| Crystal | Space group | Functional | Result |
|---|---|---|---|
| SrCaZr2O6 | Cmmm | DFT-r2SCAN | electric field gradient (EFG) V_zz at strontium nuclei 10.8 ×10²¹ V/m²; asymmetry parameter η of the Sr EFG tensor 0.60; unsigned quadrupole coupling constant (QCC) of Sr 80.0 MHz; highest NQR transition frequency for Sr 12.9 MHz; electric field gradient (EFG) V_zz at calcium nuclei 4.21 ×10²¹ V/m²; asymmetry parameter η of the Ca EFG tensor 0.79 |
| ordered Mg0.5Zn0.5SiAs2 | No. 82 | DFT-r2SCAN | ratio of bulk to shear moduli (K/G) 1.82; longitudinal speed of sound 5.45 km s⁻¹; S-wave velocity V_S 3.07 km s⁻¹; Debye-averaged speed of sound 3.42 km s⁻¹; θ_Debye 360 K; κ_ph,min 0.81 W/(m·K) |
| NiPd2Sb4 | C2/m | DFT-r2SCAN | imaginary dielectric function ε_2 (interband only) at 0.5 eV 99; imaginary dielectric function ε_2 (interband only) at 0.75 eV 59; imaginary dielectric function ε_2 (interband only) at 1 eV 39; imaginary dielectric function ε_2 (interband only) at 1.25 eV 31; imaginary dielectric function ε_2 (interband only) at 1.5 eV 29; imaginary dielectric function ε_2 (interband only) at 2 eV 25 |
| CuMn2Te4 | No. 227 | r²SCAN+rVV10 | magnetic moment at the Cu site -0.11 μ_B; magnetic moment at the Mn site 3.91 μ_B; magnetic moment at the Te site -0.13 μ_B |